compound  symmetry  system  method  calculated widest gap near the Fermi level [eV]  calculated gap between filled and empty levels [eV]
GaAl3As2Sb2  P-4m2, tetragonal  neutral gallium interstitial (Ga_i), 32-atom cell  TASK  1.237  0.000